Simulation summary

crystal	symmetry	system	method	result
β-Ga2O3	C2/m	Fe on Ga's site next to Li on Ga's site, charge -1, spin 2, on the Ga site with 4 O at a mean 1.84 Å and the Ga site with 6 O at a mean 2.00 Å, about C1 symmetry	HSE06 hybrid DFT	total net spin on iron atoms 3.56 electrons; total net spin on gallium atoms 0.03 electrons; total net spin on lithium atoms 0.00 electrons; total net spin on oxygen atoms 0.41 electrons
wurtzite gallium nitride	-	Fe_Ga-Li_i complex, Q = +1, S = 5/2, point group ~Cs	HSE06 hybrid DFT	total net spin on iron atoms 4.14 electrons; total net spin on gallium atoms 0.10 electrons; total net spin on lithium atoms 0.01 electrons; total net spin on nitrogen atoms 0.75 electrons